Computed values

[DFT (r2SCAN)] Sr2Cu2Sn (#71): bare Drude plasma energy = 2.79 eV, minimum unscreened plasma energy over polarizations = 2.41 eV, first (lowest) plasmon energy = 11.20 eV, plasmonic quality factor −ε1/ε2 at 633 nm = 0.46, solar absorptivity of the opaque material = 45 %, visible light transmittance of a 10 nm film = 32 %